{"compound": "Ti2SiGe", "space_group": "C2/m", "method": "r2SCAN+rVV10", "theoretical band gap [eV]": 0.00}